Calculated properties

## TiAl (P4/mmm), on the lattice of MnAl
DFT-PBE results
bulk modulus: 231 GPa
experimental value: unstrained TiAl (γ, P4/mmm): bulk modulus = 111 GPa